First-principles data

ZnS2 (Pa-3)
functional: r2SCAN shifted to the HSE06 gap
refractive index in the long-wavelength limit: 2.63
ε_inf: 6.94
refractive index at 589 nm: 2.79
threshold energy for direct absorption of 1 per micrometer: 3.15 eV
theoretical onset–gap separation (E_onset − E_gap): 0.65 eV
threshold energy for direct absorption of 10 per micrometer: 3.42 eV

GaAl2Te3 (C2/m)
functional: r2SCAN+rVV10 shifted to the HSE06 gap
refractive index in the long-wavelength limit: 2.81
ε_inf: 7.87
refractive index at 589 nm: 3.17
long-wavelength Δn: 0.134
birefringence Δn at 589 nm: 0.276
threshold energy for direct absorption of 1 per micrometer: 2.22 eV